First-principles data

Calculations on Sc6Ru5Sb [Immm, No. 71] with r²SCAN yield a reflection dip wavelength λ_dip of 480 nm and a reflectance at the dip minimum of 42 %.
With r²SCAN, we obtain for LaAuZnGa2 [I-4m2, No. 119] a reflection dip wavelength λ_dip of 670 nm and a reflectance at the dip minimum of 49 %.
With r²SCAN, we obtain for Mg2NiZn3 [R-3m, No. 166] a reflection dip wavelength λ_dip of 620 nm and a reflectance at the dip minimum of 61 %.
Calculations on ZrCu4Ag [F-43m, No. 216] with r²SCAN yield a reflection dip wavelength λ_dip of 510 nm and a reflectance at the dip minimum of 48 %.